First-principles data

r2SCAN run on Sn7Ge9 [P3m1, #156], neutral germanium vacancy (site 2 of 9), Ge-rich environment, 48 atoms per supercell (remark: doubtful) finished: formation enthalpy = 1.56 eV
LDA run on Hf2ZnC (10-10) [P63/mmc, #194], t_film = 8.4 Å (remark: doubtful: it includes the strain energy of another functional's geometry) finished: surface energy γ = 2.40 J m⁻²
PBEsol run on Cs2NpBr6 (111) [Fm-3m, #225], t_film = 12.7 Å finished: surface energy γ = 0.05 J m⁻²
PBEsol run on Ca2Zn4AlGe3 [P-4m2, #115], zinc-site cadmium (site 3 of 3), on 1 of 16 sublattice sites finished: energy of substitution = 0.50 eV
HSE06 run on CuTa2O6 [Immm, #71], copper-site aluminum (site 2 of 2), on 1 of 4 sublattice sites finished: calculated ε(lowest unoccupied) − ε(highest occupied) = 0.227 eV, net spin magnetization integrated over the cell = 2 Bohr magnetons, highest spin moment of any atom = 0.757 Bohr magnetons
r2SCAN run on Pb3Sn2Se5 (11-20) [R-3m, #166], t_film = 4.3 Å finished: mean NN distance = 2.777 Å, z_max − z_min of the slab's atomic positions = 2.131 Å, shortest interatomic contact = 2.733 Å
PBEsol run on YSc3C2S2 [P3m1], neutral Sc vacancy (site 3 of 3), 32-atom cell finished: density of states within about 0.4 eV of the Fermi energy = 0.353 states/eV per atom
PBEsol run on Al2Se3 (110) [Imm2, #44], t_film = 7.3 Å finished: IP = 6.18 eV
LDA run on NiAgCu2 [R-3m], (11-20) surface, 5.2 Å film finished: density of states within about 0.2 eV of the Fermi energy = 0.761 states/eV per atom, degree of spin polarisation around E_F = -36.57 %, highest spin moment of any atom = 0.374 Bohr magnetons
r2SCAN run on Pd6TeS5 [R32] finished: enthalpy of formation = -0.25 eV/atom
r2SCAN run on DyBiV2O8 [I-4m2, #119] finished: highest spin moment of any atom = 4.859 Bohr magnetons, ΔE_mix vs. I41/amd DyVO4 and I41/amd BiVO4 = 4.436 meV per atom
MACE-MPA-0 (machine-learned potential) run on TeO3 [R-3c, #167], tellurium-site ruthenium, on 1 of 8 sublattice sites finished: energy of substitution = 1.38 eV